Within Ziman's formula (on r²SCAN's electron-phonon coupling, with PBEsol's spin-orbit correction), cubic TaRe2Al [Fm-3m, No. 225] (spin-orbit: if heavy) is found to have a r2SCAN phonon-limited temperature coefficient of resistivity α at room temperature with any correction for spin-orbit coupling of 0.362 % per K.